At the hybrid DFT (HSE06) level, Mg4SiGeO8 [Pmc21] (remark: doubtful: it includes the strain energy of another functional's geometry) shows an energy of mixing from Mg2SiO4 and Mg2GeO4 in the Pnma structure of 3.346 meV/atom.